| Compound | Case | Method | Remark | Energy difference from the AcBbA BcCaB-stacked bilayer [meV per unit cell] |
|---|---|---|---|---|
| bilayer of α-In2Se3 (fourfold side down) on α-In2Se3 (fourfold side up) in AcBbA AbBcA stacking | stacking written from the bottom layer up, anion sites capitalized | HSE06-D3(BJ) on r²SCAN+rVV10 geometries | not checked against measurements; a layer's own planes slip at some shifts, so it may keep its form only by symmetry; sensitive to the layer spacing, which this method didn't relax | 144.26 |